DFT results

With PET-OMat-S (machine-learned potential), we obtain for InAlO3 (P63/mmc) (-0.5% uniaxial strain along [0001]) a volume of 11 Å³ per atom.